1. trigonal Sn2PtSe6 [P-3m1, trigonal], at 1.5 GPa: PBE+D3(BJ) volume 22.6 Å³ per atom
2. Mo2Ru3 [P-3m1], at 2.5 GPa: SevenNet-0 (machine-learned potential) volume 14.7 Å³ per atom
3. tetragonal Zr2N2O [I4/mmm, tetragonal]: SevenNet-0 (machine-learned potential) volume 18.3 Å³ per atom
4. monoclinic ordered Ta0.5Nb1.5AsBi [Cm, monoclinic], -3% biaxial strain in the (010) plane: PBEsol volume 19.1 Å³ per atom
5. monoclinic Na3Ag2Cl5 [C2/m, monoclinic], -0.75% uniaxial strain along [001]: PET-OMat-S (machine-learned potential) volume 22.6 Å³ per atom
6. cubic Cu3AgCl4 [P-43m, cubic]: PBEsol volume 20.1 Å³ per atom
7. cubic Si4GeC3 [P-43m, cubic]: PET-MAD-S 1.6 (machine-learned potential) volume 12.5 Å³ per atom
8. hexagonal ordered NiSe0.5S0.5 [P-6m2, hexagonal], +3% uniaxial strain along [1-100]: SevenNet-l3i5 (machine-learned potential) volume 14.4 Å³ per atom